We ran HSE on AgCdGaTe3 (space group Cc) and found that its average volume per atom is 32.4 A^3/atom.
When V_Al⁰ (site 5 of 7) in Al₇P₅As₂ (space group R3m) (simulation box of 56 atoms) is calculated with GGA-PBEsol (remark: doubtful: the moment doesn't fit the electron count, so bands are partly filled on this k-mesh), the net spin magnetization integrated over the cell is 1.161 Bohr magnetons and the largest on-site spin moment is 0.257 Bohr magnetons.
When a free-standing 2D crystal of SiAsS (space group P-1) (4-layer stack) is calculated with rev-vdW-DF2, the directional harmonic mean hole mass ⟨1/mh*⟩⁻¹ is 3.132 m₀.
When Au₃InSb₂ (space group I4/mmm) is calculated with r²SCAN, the average volume per atom is 23.1 A^3/atom.
When Hf₈CN₄ (space group R-3m) is calculated with r²SCAN+D3(BJ)-ATM, the density of states within about 0.4 eV of the Fermi energy is 0.417 states/eV per atom.
When Rh_Si in β-Y₂Si₂O₇ (space group C2/m) (substitution level 1/6) is calculated with GGA-PBEsol, the ΔE_sub is 9.22 eV.
When the (010) surface of V3B4 (space group Immm) (7.5 Å film) is calculated with HISS (remark: doubtful: it includes the strain energy of another functional's geometry), the γ_surf is 4.60 J/m^2.
When Sn₃PtS₈ (space group R-3m) is calculated with DFT-LDA, the CBM effective mass is 0.47 m₀.
When K2SrCdBi2 (space group P-4m2) is calculated with DFT-LDA, the average volume per atom is 35.2 A^3/atom.
When USiSe(100) surface (space group I4/mmm) (5.8 Å slab) is calculated with GGA-PBEsol, the magnetic moment is 0.64 μB/atom.
When Cd_Hg⁰ in Cd₃HgTe₄ (space group Pmm2) (relative to the pure elements, supercell of 32 atoms) is calculated with r²SCAN, the E_f is -0.76 eV.
When Ta_Mo⁰ in Ta₇Mo (space group P-1) (tantalum-rich, 32 atoms/cell) is calculated with HSE (remark: doubtful: it includes the strain energy of another functional's geometry), the E_f is -0.06 eV.
We ran PET-OMAD-S (machine-learned potential) on Al_Ge (site 1 of 3) in La₂Ni₃PtGe₄ (space group C222) (substitution level 1/12) and found that its ΔE_sub is 0.17 eV.
When a neutral Nb vacancy (site 2 of 5) in TaNb14Mo (space group P4/mmm) (32-atom cell) is calculated with r²SCAN+SOC, the density of states within about 0.4 eV of the Fermi energy is 1.208 states/eV per atom.
When Ta₅Mn₄Fe(110) surface (space group P4/mmm) (6.4 Å slab) is calculated with HISS (remark: doubtful: it includes the strain energy of another functional's geometry), the γ_surf is 2.46 J/m^2.
When the (100) surface of MgLa2P2 (space group P4/mbm) (11.5 Å film) is calculated with r²SCAN, the γ_surf is 1.54 J/m^2.